First-principles data

With DD-RSH-CAM, we obtain for the Si$_{\mathrm{N}}$ defect in Al$_7$BN$_8$ (Cm) (an ordered alloy, on the 2a site with 1 B + 3 Al neighbours at a mean 1.83 Å) a nearest-neighbour distance d$_{NN}$ of Si (neighbour: B), charge 0 of 1.94 Å, a Si dopant offset from the lattice site at q = 0 of 0.07 Å, a nearest-neighbour distance d$_{NN}$ of Si (neighbour: B), charge -1 of 1.96 Å and a Si dopant offset from the lattice site at q = -1 of 0.02 Å.